Calculated properties

Q: What does LDA give for Pb₂CdBr₆ [P-31m, No. 162]?
A: The volume is 30 Å³/atom.

Q: What does r2SCAN give for V2Sn [I4/mmm] (+3% biaxial strain in the (001) plane)?
A: The volume is 16 Å³/atom.

Q: What does CAM-B3LYP+SOC give for SrPbCr₂O₈ [I-4m2, No. 119]?
A: The volume is 16 Å³/atom.

Q: What does HSE06+D3 give for AlF2Br [C2/m]?
A: The volume is 23 Å³/atom.

Task: estimate the PET-OMat-S (machine-learned potential) result for Cd3SnSe2Te2 [P4mm] (remark: doubtful: it relaxed to a cell whose proportions differ from the given one's by over 8%).
Answer: volume 28 Å³/atom

Q: What does r2SCAN give for Hf₃TiC₂O₂ [P-3m1, No. 164]?
A: The volume is 12 Å³/atom.

Q: What does r2SCAN give for SiTa [I-4m2, No. 119]?
A: The volume is 17 Å³/atom.

Task: estimate the r²SCAN+D3(BJ) result for C₁₀H₆Al₂F₄N₄ [C2/m, No. 12].
Answer: volume 12 Å³/atom

Task: estimate the r2SCAN result for Sc₂InB₂N₅ [R3m, No. 160] (at 1.5 GPa).
Answer: volume 12 Å³/atom

Task: estimate the SevenNet-0 (machine-learned potential) result for In₆AlPSb₆ [Imm2, No. 44].
Answer: volume 34 Å³/atom

Q: What does PBEsol give for B₅Al₃N₄As₄ [R3m, No. 160]?
A: The volume is 12 Å³/atom.

Task: estimate the HSE06 result for PbTaNbO₆ [P-1, No. 2] (P-1 order with 33% unlike pairs).
Answer: volume 15 Å³/atom